DFT results

formula; case; theory; remark; harmonic O-H stretching frequency [cm-1]; O-H bond length [Å]; Bader atomic charge of H [e]
interstitial H in amorphous InGaZnO4 of low density (5.53 g/cm³); charge +1, as a hydroxyl whose O is bonded to Zn at 1.96 Å, Zn at 2.11 Å, In at 2.26 Å, with the next O 2.0 Å from H; r2SCAN; "a learned potential made the glass; this method's wavenumbers just missed their lab check"; 3609; 0.974; 0.60